Simulation summary

At the GLLB-SC level, trigonal ordered SnS1.25Se0.75 (space group No. 156) shows a hole effective mass mh* harmonically averaged over directions of 0.578 m0.